When Ir on Zn's site in zinc-blende ZnSe (F-43m) (with the pure elements as reservoirs) is calculated with r²SCAN with HSE06 band edges (remark: not checked against measurements), the defect formation enthalpy with the Fermi energy at midgap is 3.55 eV and the ground-state defect charge for EF − EV = Eg/2 is 0.00 e. When the Pd_i defect in 2H-MoTe2 (P63/mmc, hexagonal) (Δμi = 0 for all elements, relative to the elemental phases) is calculated with HSE (remark: a lower state may be missing; a hybrid suits this metal reservoir poorly; not checked against measurements), the defect formation enthalpy with the Fermi energy at midgap is 0.37 eV, the ground-state defect charge for EF − EV = Eg/2 is 0.00 e and the ΔEf(q = 0) with the Fermi energy at the VBM is 0.37 eV. When the Ag_Hf defect in zircon-type HfSiO4 (Δμi = 0 for all elements, relative to the elemental phases) is calculated with rev-vdW-DF2 with HSE06 band edges (remark: not checked against measurements), the defect formation enthalpy with the Fermi energy at midgap is 11.11 eV and the ground-state defect charge for EF − EV = Eg/2 is -2 e. When the Pd_Al defect in Al7BN8 (Cm, monoclinic) (ordered alloy, 4b site with 4 N nearest neighbors at an average distance of 1.90 Å, chemical potentials set to those of the pure elements) is calculated with HSE (remark: a hybrid suits this metal reservoir poorly; not checked against measurements), the defect formation enthalpy with the Fermi energy at midgap is 6.37 eV, the ground-state defect charge for EF − EV = Eg/2 is -1 e, the ΔEf(q = +3) with the Fermi energy at the VBM is 3.37 eV, the ΔEf(q = +2) with the Fermi energy at the VBM is 4.06 eV, the ΔEf(q = 0) with the Fermi energy at the VBM is 6.63 eV and the ΔEf(q = -1) with the Fermi energy at the VBM is 8.89 eV.